Ca3Zn4Al2 [C2/m] by r2SCAN meta-GGA (remark: metallic, and in good metals electrons carry most of the heat) => bulk modulus divided by modulus of rigidity 1.76, P-wave velocity VP 4.81 km/s, transverse wave speed cT 2.73 km/s, average sound speed v_avg 3.04 km/s, Debye temperature 324 K, amorphous limit of the lattice thermal conductivity 0.73 W/m-K
ThHg3 [P63/mmc] by r2SCAN meta-GGA (remark: metallic, and in good metals electrons carry most of the heat) => bulk modulus divided by modulus of rigidity 3.92, P-wave velocity VP 2.80 km/s, transverse wave speed cT 1.22 km/s, average sound speed v_avg 1.38 km/s, Debye temperature 141 K, amorphous limit of the lattice thermal conductivity 0.34 W/m-K
In2Se3 [I41md] by r²SCAN+rVV10 => bulk modulus divided by modulus of rigidity 1.90, P-wave velocity VP 2.62 km/s, transverse wave speed cT 1.46 km/s, average sound speed v_avg 1.63 km/s, Debye temperature 151 K, amorphous limit of the lattice thermal conductivity 0.30 W/m-K
Ba3Cu2Zn2As4 [P-3m1] by r²SCAN+rVV10 => bulk modulus divided by modulus of rigidity 1.62, P-wave velocity VP 4.26 km/s, transverse wave speed cT 2.48 km/s, average sound speed v_avg 2.75 km/s, Debye temperature 283 K, amorphous limit of the lattice thermal conductivity 0.61 W/m-K